| formula | symmetry | system | functional | remark | result |
|---|---|---|---|---|---|
| Ni4 P2 Zr1 | P42/mnm | - | LDA | - | mean density of states in a window of roughly ±0.4 eV centred on EF 0.710 states/eV per atom |
| 9R-BaRuO3 | R-3m | Rb substituting for Ba (site 1 of 2), 11.1% Rb | r2SCAN | - | mean density of states in a window of roughly ±0.4 eV centred on EF 0.585 states/eV per atom |
| In1 Mo1 Nb14 | P4/mmm | neutral interstitial H atom (H_i), supercell of 32 atoms | PBEsol | - | mean density of states in a window of roughly ±0.4 eV centred on EF 1.006 states/eV per atom |
| Ag3AsO4 (trisilver arsenate) | P-43n | Ta substituting for As (TaAs), substitution level 1/4 | r2SCAN+SOC | doubtful: the average over energy may be far from the value at the Fermi level itself, and can even change the other way | mean density of states in a window of roughly ±0.4 eV centred on EF 0.181 states/eV per atom |
| S3 Ti1 V1 | P21/m | P substituting for S (P_S) (4-fold site), substitution level 1/18 | r2SCAN+SOC | - | mean density of states in a window of roughly ±0.4 eV centred on EF 0.626 states/eV per atom |
| α-diplatinum silicide | - | - | vdW-DF2 | - | mean density of states in a window of roughly ±0.4 eV centred on EF 0.276 states/eV per atom |
| Fe3Si (triiron silicide) | Fm-3m | In substituting for Si (InSi), 25% In-doped | LDA | - | mean density of states in a window of roughly ±0.4 eV centred on EF 0.965 states/eV per atom; spin polarization near EF -3.09 %; net spin magnetic moment per cell 20.39 μB; largest single-site spin moment (m_max) 2.488 μB |
| IrB (iridium monoboride) | P63/mmc | - | LDA | - | mean density of states in a window of roughly ±0.4 eV centred on EF 0.151 states/eV per atom |
| Sc3 Se1 | Pnma | neutral native Sc interstitial (Sc_i), supercell of 32 atoms | HSE06 | - | mean density of states in a window of roughly ±0.4 eV centred on EF 0.615 states/eV per atom |
| Ag2 Ga1 Y3 | C2/m | - | PBEsol | - | mean density of states in a window of roughly ±0.4 eV centred on EF 0.886 states/eV per atom; G_VRH 31.20 GPa; Hill Young's modulus EH 82.17 GPa; Hill-averaged Poisson ratio 0.317; longitudinal acoustic velocity (polycrystalline average) 4.163 km s⁻¹; polycrystalline transverse sound velocity 2.155 km s⁻¹ |
| Ag2 Si2 Sr1 | I4/mmm | Cu substituting for Ag (CuAg), 25% Cu-doped | LDA | - | mean density of states in a window of roughly ±0.4 eV centred on EF 0.327 states/eV per atom |
| Fe1 Ge3 Ir4 La2 | P-4m2 | neutral Ir-on-La antisite (IrLa), supercell of 30 atoms | PBEsol | not the ground state | mean density of states in a window of roughly ±0.4 eV centred on EF 0.646 states/eV per atom; spin polarization near EF -14.29 %; net spin magnetic moment per cell 8.074 μB; largest single-site spin moment (m_max) 2.670 μB |
| Pd3 Sr2 | C2/c | Ba substituting for Sr (BaSr), substitution level 1/12 | r2SCAN+rVV10 | - | mean density of states in a window of roughly ±0.4 eV centred on EF 0.283 states/eV per atom |
| SnSi4C2Ge3 | Cm | - | r2SCAN | - | mean density of states in a window of roughly ±0.4 eV centred on EF 0.137 states/eV per atom |
| Zn7Al | Fm-3m | neutral Al-on-Zn antisite (next to 2 Al and 10 Zn), 32-atom cell | TM | - | mean density of states in a window of roughly ±0.4 eV centred on EF 0.316 states/eV per atom |
| Ba1 Ca2 Mg9 | C2/m | Sn substituting for Mg (SnMg) (site 2 of 3), substitution level 1/27 | optPBE-vdW | - | mean density of states in a window of roughly ±0.4 eV centred on EF 0.627 states/eV per atom |